| Formula | System | Functional | Remark | Burstein–Moss shift of the undoped host at the same electron concentration in the rigid-band approximation [eV] | m*_opt (undoped host, rigid bands, same electron concentration) [m_0] | Bare plasma energy for the same number of electrons in the rigid bands of the undoped host [eV] |
|---|---|---|---|---|---|---|
| ZnO (P63mc) at a doping level of 1.2×10²¹ cm⁻³ (2.78% substitution of Zn by Ge) | periodically repeated neutral impurity with 3m point symmetry, at the pure host's r2SCAN lattice constants, SOC not included | TASK on r²SCAN geometries | the same calculation in HSE06 missed its lab check; another form is close in energy, and other methods may prefer it | 1.836 | 0.543 | 2.44 |